DFT results

compound & space group & case & theory & formation energy with Fermi level in mid gap [eV] \\
\hline
triclinic GaLu$_5$S$_9$ & P$\bar{1}$ & Ga-site Si ($\mathrm{Si_{Ga}}$), at the allowed chemical potentials that minimize its formation energy & r2SCAN with HSE06 band edges & -0.02 \\